{"formula": "YbMgGe (ytterbium magnesium germanide)", "sg": "Pnma", "xc": "r²SCAN", "formation enthalpy [eV per atom]": -0.7}
{"formula": "RbZn(SO4)Cl", "sg": "P21/c", "xc": "r²SCAN", "formation enthalpy [eV per atom]": -1.8}
{"formula": "Mg2Pt3O8 (magnesium platinum oxide)", "sg": "P63mc", "xc": "r²SCAN", "formation enthalpy [eV per atom]": -1.3}
{"formula": "MnNi5As (manganese nickel arsenide)", "sg": "P4/mmm", "xc": "r2SCAN+rVV10", "formation enthalpy [eV per atom]": -0.2}